B19 MoIr ((001) plane strained biaxially by +2%) was studied in hybrid DFT (HSE06), where its DOS near E<sub>F</sub> (about ±0.2 eV) equals 0.521 states/eV per atom, its average v<sub>F</sub> equals 6.684 10⁵ m/s, its ΔE vs. the undeformed cell equals 25.55 meV per atom and its average in-plane stress (tensile positive) equals 13.71 GPa.

rhombohedral MgB<sub>2</sub>GeO<sub>6</sub> [R-3] ((11-20) plane strained biaxially by +4.5%) was studied in MACE-MPA-0 (machine-learned potential), where its ΔE vs. the undeformed cell equals 32.81 meV per atom and its average in-plane stress (tensile positive) equals 11.39 GPa.

Within PET-OMAD-S (machine-learned potential), trigonal Pb<sub>3</sub>SeTe<sub>2</sub> [P-3m1] is found to have a formation energy of -0.4 eV per atom.

Within DFT (r2SCAN), Ca2SbI [R-3m] is found to have a cell volume per atom of 35 Å^3/atom.

Within PET-MAD-S 1.6 (machine-learned potential), ZnSiSb2 [Pna21] is found to have a G<sub>VRH</sub> of 32.65 GPa, an E<sub>Hill</sub> of 81.74 GPa, a Poisson's ratio (Hill) of 0.252, a polycrystalline longitudinal sound velocity of 4.398 km/s, a polycrystalline transverse sound velocity of 2.533 km/s and a Debye temperature (elastic) of 277.5 K.

tetragonal BaAlGeF [P4/nmm] was studied in DFT (PBEsol), where its lowest zone-center optical phonon frequency (negative if imaginary) equals 74.67 1/cm.

trigonal Sn<sub>6</sub>SiC [P3m1] ((0001) plane strained biaxially by +1.5%) was studied in PET-OMat-S (machine-learned potential), where its cell volume per atom equals 30 Å^3/atom.

Within DFT (PBEsol), LiAlI4 [I-4] (remark: doubtful: it relaxed to a cell whose proportions differ from the given one's by over 8%) is found to have a cell volume per atom of 39 Å^3/atom.

Within DFT (PBEsol), monoclinic Nb<sub>6</sub>Pt<sub>3</sub>CuNi<sub>2</sub> [C2/m] (at a pressure of 5 GPa) (remark: without LO-TO splitting) is found to have a maximum zone-center phonon frequency (no LO-TO splitting) of 280 1/cm.

Within DFT (PBEsol), tetragonal YZr<sub>3</sub> [P4/mmm] (remark: doubtful) is found to have a resistivity ρ at 300 K of 79 μΩ cm.

InGe2Sb [I-42d] was studied in DFT (PBEsol), where its elastic constant C<sub>33</sub> equals 72.84 GPa, its elastic constant C<sub>44</sub> equals 33.04 GPa, its Poisson's ratio (Hill) equals 0.275, its H<sub>V</sub> (empirical estimate) equals 3.915 GPa, its polycrystalline longitudinal sound velocity equals 3.903 km/s and its polycrystalline transverse sound velocity equals 2.173 km/s.

TiAuAl2 [P4/mmm] was studied in DFT (r2SCAN), where its DOS near E<sub>F</sub> (about ±0.2 eV) equals 0.436 states/eV per atom, its average v<sub>F</sub> equals 5.328 10⁵ m/s, its direction-averaged Drude plasma frequency equals 4.776 eV, its basal-plane Drude plasma energy ħω_p equals 4.572 eV, its Drude ħω_p (c-axis component) equals 5.160 eV and its direction-averaged ρλ equals 12.78 10⁻¹⁶ Ω m².

Within hybrid DFT (HSE06), Cs3Ag3As2 [R-3m] (on the lattice of Cs3Ag3P2) is found to have a calculated bandgap of 2.0 eV.

Within rVV10, monoclinic InAl<sub>2</sub>GaTeSe<sub>3</sub> [Cm] is found to have a cell volume per atom of 29 Å^3/atom.

Within DFT-LDA, orthorhombic Mg<sub>2</sub>Zn<sub>2</sub>STe<sub>3</sub> [Pmm2] (remark: doubtful) is found to have a mean electronic dielectric constant ε<sub>∞</sub> of 6.998 and a directionally averaged long-wavelength refractive index of 2.645.

V2FePd5 [I4/mmm] (on the lattice of Co2FePd5) was studied in HSEsol, where its calculated bandgap equals 0.0 eV.

Within DFT (PBEsol), double antiperovskite Na<sub>6</sub>OSI<sub>2</sub> (remark: without LO-TO splitting) is found to have a maximum zone-center phonon frequency (no LO-TO splitting) of 351 1/cm.

Within DFT (PBEsol), L10 AuCu [P4/mmm] (under uniaxial strain of -2.4% in the [001] direction) is found to have a lowest zone-center optical phonon frequency (negative if imaginary) of 151.5 1/cm.

Cs2CaH2F2 [I4/mmm] (at 2 GPa) was studied in optB88-vdW (remark: without LO-TO splitting), where its maximum zone-center phonon frequency (no LO-TO splitting) equals 1042 1/cm.

Within HISS, TiPtAg [P4/nmm] is found to have a DOS near E<sub>F</sub> (about ±0.2 eV) of 0.283 states/eV per atom.

Within hybrid DFT (HSE06), monoclinic Mg<sub>2</sub>ScAl<sub>3</sub>O<sub>8</sub> [Cm] is found to have a lowest zone-center optical phonon frequency (negative if imaginary) of 60.88 1/cm.

Within DFT (r2SCAN), Ga2STe2 [Imm2] is found to have a cell volume per atom of 29 Å^3/atom.

rhombohedral InGa<sub>4</sub>P<sub>2</sub>As<sub>3</sub> [R3m] ((0001) plane strained biaxially by -2.4%) was studied in MACE-MPA-0 (machine-learned potential), where its cell volume per atom equals 23 Å^3/atom.

rhombohedral In<sub>6</sub>WO<sub>12</sub> [R-3] ((0001) plane strained biaxially by +3%) was studied in r²SCAN+D3(BJ)-ATM, where its calculated bandgap equals 2.5 eV.